At the DFT-PBEsol level, Rh₃Cr (P6₃/mmc) shows an E_form of -0.1 eV/atom.

At the DFT-HSE06 level, ZnTiSiO5 (Cc) shows a theoretical largest Eg near the Fermi energy of 4.896 eV and a theoretical energy separation between the highest filled and lowest empty states of 4.896 eV.

According to DFT-r2SCAN, a neutral Tl vacancy defect (Vac_Tl) in TlRb₄F₅ (I4) (supercell of 40 atoms) has a total spin magnetic moment of the cell of 1 μB and a largest atomic spin magnetic moment of 0.281 μB.

At the DFT-r2SCAN level, AgY₅Se₃S (Cm) shows an E_form of -1.7 eV/atom.

At the PBEsol+DMFT level, a Pb substitutional on Ru (Pb_Ru) in TlRuF₆ (R3̄) (site fraction 1/4) shows a largest screened d-shell local moment in the paramagnetic phase of 2.661 μB and a largest instantaneous d-shell magnetic moment of 2.871 μB.

At the DFT-PBEsol level, Fe substituting for Ru (site 1 of 4) in Ru7CoAl8 (Cmmm) (1 in 14) (remark: doubtful) shows a total spin magnetic moment of the cell of 2.099 μB.

According to MS0, tantalum diboride (P3̄m1) has an electronic DOS in a window of about ±0.4 eV centered on the Fermi energy of 0.327 states/eV per atom.

At the MS-PBEl level, SnGaMg₁₄ (P6̄m2) shows an electronic DOS in a window of about ±0.4 eV centered on the Fermi energy of 0.404 states/eV per atom.

At the r²SCAN+D3(BJ)-ATM+SOC level, a Cd substitutional on Au (Cd_Au) in L12 CuAu₃ (site fraction 1/24) (remark: doubtful: it includes the strain energy of another functional's geometry) shows a substitutional energy of -0.3 eV.

At the DFT-HSE06 level, a neutral Sc vacancy defect (Vac_Sc) in GaRuSc (P6̄2m) (vs. pure elements, 27 atoms/cell) (remark: doubtful: it includes the strain energy of another functional's geometry) shows an energy of formation of 3.8 eV.

At the N12 level, a (100)-cut slab of Ni₂Co₃Fe₂ (thickness: approx. 8 Å, indexing: ordered cell, substitution: Mn for outermost Fe) shows a magnetic moment of 1.7 μ_B/atom.

According to DFT-HSE06, ThK₄Se₄ (P1̄) has a volume per atom of 37 Å³/atom.

According to PET-MAD-S 1.6 (machine-learned potential), Ta4GaTeSe3S4 (R3m) has an E_form of -1.0 eV/atom.

At the TM level, Zr₂Ti₄C₅ (C2/m) shows an electronic DOS in a window of about ±0.4 eV centered on the Fermi energy of 0.469 states/eV per atom.

At the DFT-PBEsol level, a Si substitutional on As (Si_As) in B₄PAsSb₂ (Pmm2) (site fraction 1/8) (remark: doubtful) shows a substitutional energy of 0.2 eV.

At the HISS level, the W₅V₃ (110) surface (P4/mmm) (6.5 Å thin film) shows a work function of 5.1 eV.